Formula & Symmetry & System & Theory & Remark & Result \\
\hline
wurtzite ZnO & P63mc & Sb on Zn's site & DD-RSH-CAM & a further charge may be stable & maximum stable charge state 3 e; lower limit of the stable charge states 0.00 e \\
the reaction Mo((CH3)3CN)2(N(CH3)2)2(g) + Si2H6(g) → MoSi2(s) + (CH3)3CNH2(g) + CH3C(CH2)CH3(g) + 2 CH3NCH2(g) + 2 H2(g) + NH3(g) & - & - & r2SCAN+rVV10//rev-vdW-DF2 & this method missed its lab check, putting depositions too far uphill & electronic reaction energy ΔEr -0.35 eV; ΔG_rxn (200 °C, each gas at 1 bar) -3.72 eV; ΔG_rxn (300 °C, each gas at 1 bar) -4.39 eV; ΔG_rxn (400 °C, each gas at 1 bar) -5.05 eV \\
non-crystalline HfO₂ with 6.7 surface OH groups per square nanometer & - & reaction Hf(NEtMe)4 → HfC12H32N4(H)* (in which the surface's O-H bond parts, with what it took from the surface in brackets; Hf(NEtMe)4 = tetrakis(ethylmethylamido)hafnium) at a full inhibitor layer of trimethoxy(propyl)silane (bound by Si(nPr)(OMe)3 + H* → SiC5H13O2* + CH4O; 2.5 per nm²), supercell area of 1.19 nm² & HSE06-D3(BJ)//r2SCAN+rVV10 & not checked against measurements; an unconfirmed saddle; one patch of a glass that a learned potential made & ETS relative to the separated reactants 1.55 eV; surface reaction barrier starting from the adsorbed state 2.34 eV; ΔE‡ shift of the TS level by the inhibitor (inhibited − uninhibited, best site on each) 3.30 eV \\
vertical stack of monolayer MoS₂ (top) and polar monolayer α-In₂Se₃ (bottom) & - & √7×√7 on 2×2 cells, rotated by 19°, the polar layer strained to fit, the polar layer's dipole towards MoS2, which lies on its fourfold side & r2SCAN+rVV10 & not checked against measurements & valence band maximum relative to the vacuum above (at 0.82 of the way from Γ to M in the supercell's folded zone) -5.655 eV; layer 1 character of the valence-band maximum (bottom layer = 1) 100 %; layer 2 character of the valence-band maximum (bottom layer = 1) 0.00 %; E_CBM at the supercell Γ point with the upper vacuum level set to zero -4.574 eV; fraction of the CBM probability density in layer 1 from the bottom 93 %; fraction of the CBM probability density in layer 2 from the bottom 7 % \\